We ran AM05 on In3 Mg1 (Pm-3m, no. 221) and found that its calculated Eg is 0.0 eV.
When Ru2 Ti1 Y1 (P4/mmm, no. 123) is calculated with DFT-PBEsol, the θD from the mean sound velocity is 365.2 K.